We ran r2SCAN+U on CaMnF5 (C2/c) and found that its E above hull is 0.0 meV per atom and its volumetric mass density is 3.11 g/cc.
We ran r2SCAN meta-GGA on Ta₆Th₂O₁₉ (#193) and found that its E above hull is 33 meV per atom, its cohesion energy is 7.52 eV per atom, its volumetric mass density is 8.71 g/cc and its heat of formation with spin-orbit effects included is -3.313 eV per atom.
When ZnSnP2 (P-4m2) is calculated with r2SCAN meta-GGA, the E above hull is 0.0 meV per atom, the cohesion energy is 3.15 eV per atom, the volumetric mass density is 4.52 g/cc and the heat of formation with spin-orbit effects included is -0.270 eV per atom. Experiment gives ZnSnP2 (I-42d) a formation enthalpy of -0.224 eV/atom. Experiment gives ZnSnP2 (chalcopyrite, I-42d) a density of 4.527 g/cm³ (X-ray).
When β-Na₂S₂ is calculated with r2SCAN meta-GGA, the E above hull is 0.0 meV per atom, the cohesion energy is 3.02 eV per atom and the volumetric mass density is 2.08 g/cc. In the lab, it shows a density of 2.05 g/cm³ (β, Li2O2 type).
We ran r2SCAN meta-GGA on Sc₂CaO₄ (#63) and found that its E above hull is 16 meV per atom, its cohesion energy is 6.75 eV per atom and its volumetric mass density is 3.89 g/cc. When Sc2CaO4 (Pnma) is measured, the density is 3.89 g/cm³.
When SmBO₃ (#2) is calculated with r2SCAN meta-GGA (remark: 4f levels left out), the E above hull is 10 meV per atom and the volumetric mass density is 5.91 g/cc.
When Ba₆TeSe₃S₂ (#12) is calculated with r2SCAN+rVV10, the E above hull is 25 meV per atom, the cohesion energy is 4.85 eV per atom, the volumetric mass density is 4.80 g/cc and the heat of formation with spin-orbit effects included is -2.340 eV per atom.
We ran r2SCAN+U on MnSr₂Si₂O₇ (#113) and found that its E above hull is 0.0 meV per atom and its volumetric mass density is 3.87 g/cc.
We ran r2SCAN+rVV10 on HgAg₂GeTe₄ (#82) and found that its E above hull is 7 meV per atom, its cohesion energy is 2.73 eV per atom, its volumetric mass density is 6.55 g/cc and its heat of formation with spin-orbit effects included is -0.090 eV per atom.
When Fe₂Fr₃Cl₉ (#194) is calculated with r2SCAN+U+rVV10, the E above hull is 0.0 meV per atom, the volumetric mass density is 4.42 g/cc and the heat of formation with spin-orbit effects included is -1.666 eV per atom.
We ran r2SCAN meta-GGA on Sr2VN3 (C2/c) and found that its E above hull is 0.0 meV per atom, its cohesion energy is 5.13 eV per atom and its volumetric mass density is 4.62 g/cc.
When Hf2ZrS6 (C2/m) is calculated with r2SCAN+rVV10, the E above hull is 8 meV per atom, the cohesion energy is 6.00 eV per atom, the volumetric mass density is 5.12 g/cc and the heat of formation with spin-orbit effects included is -1.793 eV per atom.
When HgC₁₀N₂H₈Br₂ (#65) is calculated with r2SCAN+rVV10, the E above hull is 251 meV per atom, the cohesion energy is 4.80 eV per atom, the volumetric mass density is 3.02 g/cc and the heat of formation with spin-orbit effects included is -0.060 eV per atom.
When Sr2ZnMoO6 (Fm-3m) is calculated with r2SCAN meta-GGA, the E above hull is 13 meV per atom, the cohesion energy is 5.36 eV per atom and the volumetric mass density is 5.77 g/cc.
We ran r2SCAN+rVV10 on SnHgAg₂Te₃S (#8) and found that its E above hull is 46 meV per atom, its cohesion energy is 2.81 eV per atom, its volumetric mass density is 6.44 g/cc and its heat of formation with spin-orbit effects included is -0.167 eV per atom.
We ran r2SCAN meta-GGA on Na₂PdSe₂O₈ (#2) and found that its E above hull is 11 meV per atom, its cohesion energy is 3.70 eV per atom and its volumetric mass density is 3.76 g/cc.